Task: estimate the DFT (PBEsol) result for rhombohedral Hg₂AlBiO₆ (R3).
Answer: elastic stiffness c33 126.8 GPa, elastic stiffness c44 2.14 GPa and νH 0.425

Task: estimate the HSE06 hybrid DFT result for SrLaPt2P2 (P-3m1).
Answer: elastic stiffness c33 141.0 GPa, elastic stiffness c44 40.51 GPa, νH 0.314, longitudinal wave speed cL in a polycrystal 4.307 km s⁻¹, polycrystalline transverse sound velocity 2.242 km s⁻¹ and θD from the mean sound velocity 268.8 K

Q: What does rVV10 give for rhombohedral Ta₂W₂O₁₁ (R3̄m)?
A: The elastic stiffness c33 is 40.52 GPa, the elastic stiffness c44 is 19.18 GPa and the νH is 0.298.

Task: estimate the DFT (PBEsol) result for tetragonal MgPd₅Al₄ (P4/mmm).
Answer: elastic stiffness c33 167.4 GPa, elastic stiffness c44 78.12 GPa, νH 0.353, longitudinal wave speed cL in a polycrystal 5.213 km s⁻¹, polycrystalline transverse sound velocity 2.483 km s⁻¹ and θD from the mean sound velocity 341.6 K